We ran SevenNet-l3i5 (machine-learned potential) on Ga2Nb4GeC (P-3m1, trigonal) (remark: doubtful: it relaxed to a cell whose proportions differ from the given one's by over 8%; without LO-TO splitting) and found that its highest phonon wavenumber at q = 0 (without LO–TO splitting) is 532 1/cm.
When LiNCO (R-3, rhombohedral) is calculated with vdW-DF-C09, the calculated VBM–CBM gap is 5.14 eV.
We ran MACE-MPA-0 (machine-learned potential) on GaRh5P (P4/mmm, tetragonal) and found that its frequency of the lowest Γ-point optical mode (negative values denote imaginary frequencies) is 80.70 1/cm.
We ran r2SCAN on Ru2Ge3 (R-3c) (+0.5% biaxial strain in the (10-10) plane) and found that its strain energy per atom is 0.609 meV per atom and its avg. in-plane stress (+ = tension) is 1.303 GPa.
We ran SevenNet-0 (machine-learned potential) on Co6TaZrSc4 (I4/mmm, tetragonal) and found that its Hill-averaged shear modulus G_H is 25.88 GPa, its aggregate Young's modulus Y (VRH) is 72.76 GPa, its elastic stiffness c11 is 175.5 GPa, its elastic stiffness c12 is 107.8 GPa, its elastic stiffness c13 is 108.4 GPa and its elastic stiffness c33 is 159.1 GPa.
When TcPt3O6 (Cmmm) is calculated with PBEsol, the volume is 11.2 Å^3/atom.
When Sn5MnV2Si (C2, monoclinic) (biaxial ε_∥ = +1.2%, (001) plane) is calculated with r2SCAN, the unit-cell edge length a is 5.448 Å, the unit-cell parameter b is 9.224 Å, the c lattice constant is 7.109 Å, the crystallographic density D_x is 7.237 g/cm³, the mean NN distance is 2.687 Å and the distance from manganese to the closest atom in its first coordination shell is 2.507 Å.
We ran r2SCAN on RuZrSi (P4/nmm, tetragonal) and found that its formation energy per atom is -0.86 eV/atom.
When SrCaLa2CoTe2O12 (R3) is calculated with PBEsol+DMFT, the largest long-lived d-shell local moment in the paramagnetic state is 2.855 μ_B and the maximum equal-time d-shell moment is 2.885 μ_B.
When hexagonal GeSb4Te7 (P-3m1) (+2.25% shear strain between [11-20] and [1-100]) is calculated with HSE06, the calculated VBM–CBM gap is 0.47 eV. Experiment gives GeSb4Te7 (amorphous) an optical gap of 0.5 eV (film, optical transmission).
We ran HSE06+D3(BJ) on CH8N4O4S (P-1, triclinic) (remark: doubtful) and found that its hole eff. mass (directional harmonic avg.) is 4.466 mₑ.
We ran rev-vdW-DF2 on VMo2Se6 (C2/m, monoclinic) and found that its unit-cell edge length a is 16.26 Å, its unit-cell parameter b is 3.293 Å, its c lattice constant is 7.525 Å, its crystallographic density D_x is 6.373 g/cm³, its mean NN distance is 2.495 Å and its β angle of the conventional unit cell is 112.1 degrees.